{"compound": "Co2HfSi2", "space_group": "I4/mmm", "system": "substitutional Bi on the Hf site (Bi_Hf), 1-in-5 replacement", "method": "r2SCAN+SOC", "substitution energy [eV]": 5.25}
{"compound": "wolframite-type MgWO4", "space_group": "P2/c", "system": "La substituting for W, 1 in 8", "method": "r2SCAN meta-GGA", "remark": "doubtful: the cell isn't fully relaxed", "substitution energy [eV]": 5.23}
{"compound": "Cu6InO8", "space_group": "Fm-3m", "system": "substitutional Cd on the In site (Cd_In), 1-in-4 replacement", "method": "PET-OMat-S (machine-learned potential)", "substitution energy [eV]": 2.00}
{"compound": "Zn4SeTe3", "space_group": "P-43m", "system": "As substituting for Se, 1 in 4", "method": "r2SCAN meta-GGA", "remark": "doubtful", "substitution energy [eV]": 1.70}
{"compound": "ZrNbAlC", "space_group": "P6_3mc", "system": "substitutional In on the Al site (In_Al), 1-in-8 replacement", "method": "r2SCAN meta-GGA", "substitution energy [eV]": 0.08}
{"compound": "Mg12PtIn3", "space_group": "P4/mmm", "system": "substitutional Sn on the In site (Sn_In) (site 2 of 2), 1-in-6 replacement", "method": "optB86b-vdW", "remark": "doubtful: it includes the strain energy of another functional's geometry", "substitution energy [eV]": -0.28}
{"compound": "ScZrN", "space_group": "P3m1", "system": "P substituting for N, 1 in 9", "method": "rVV10", "remark": "doubtful: it includes the strain energy of another functional's geometry", "substitution energy [eV]": 1.92}
{"compound": "C15 NbCo2", "space_group": "Fd-3m", "system": "Sn substituting for Co, 1 in 16", "method": "r2SCAN-L", "remark": "doubtful: it includes the strain energy of another functional's geometry", "substitution energy [eV]": 0.61}